Calculated properties

Crystal & System & Functional & Remark & Result \\
\hline
bare W(110) & reaction HfCl4 → HfCl3* + Cl* at a full inhibitor layer of methanesulfonic acid (bound by MeSO3H → CH3SO3* + ½ H2; 6.1 per nm²), less one molecule per cell,, 1.48 nm² cell & optB88-vdW//r²SCAN+rVV10 & not checked against measurements; from a constrained structure, not a true saddle; the inhibitors move aside, over an unknown barrier; the top may be a constrained point on the way into the layer & transition-state energy relative to the separated reactants -0.48 eV; increase in TS energy caused by the inhibitor, relative to the uninhibited surface, each at its best site 1.97 eV \\
a-SiO$_{2}$ with an OH site density of 4.1 sites/nm² & reaction O-H* + Hf(NEtMe)4 → O-Hf(NEtMe)3* + HNEtMe (Hf(NEtMe)4 = tetrakis(ethylmethylamido)hafnium) at a full inhibitor layer of trimethoxy(propyl)silane (bound by Si(nPr)(OMe)3 + H* → SiC5H13O2* + CH4O; 2.8 per nm²), less one molecule per cell,, 1.45 nm² cell & ωB97M-V//r²SCAN+rVV10 & not checked against measurements; from a constrained structure, not a true saddle; one patch of a glass that a learned potential made; the slab has a lower form & transition-state energy relative to the separated reactants -1.15 eV \\
bare Ru(0001) & reaction Ru(tmm)(CO)3 → C7H5O3Ru* + H* (by C-H scission; Ru(tmm)(CO)3 = tricarbonyl(trimethylenemethane)ruthenium) at a full inhibitor layer of acetic acid (bound by AcOH → C2H3O2* + ½ H2; 7.6 per nm²), 1.57 nm² cell & r²SCAN+rVV10 & not checked against measurements; from a constrained structure, not a true saddle; the inhibitors move aside, over an unknown barrier & transition-state energy relative to the separated reactants 5.09 eV; activation barrier relative to the adsorbed state 5.48 eV; increase in TS energy caused by the inhibitor, relative to the uninhibited surface, each at its best site 8.72 eV \\
amorphous Si3N4 with 4.3 NH2 and 4.3 NH per nm² & reaction RuO4 → RuO4* (in which the surface's Si-N bond parts) at a full inhibitor layer of benzotriazole (bound by benzotriazole + NH2* → C6H4N3* + NH3; 3.4 per nm²), less one molecule per cell,, 1.16 nm² cell & r²SCAN+rVV10 & not checked against measurements; from a constrained structure, not a true saddle; its edge-sharing tetrahedra may be unusually reactive; one patch of a glass that a learned potential made; the slab has a lower form & transition-state energy relative to the separated reactants 3.82 eV; activation barrier relative to the adsorbed state 4.51 eV; increase in TS energy caused by the inhibitor, relative to the uninhibited surface, each at its best site 3.41 eV \\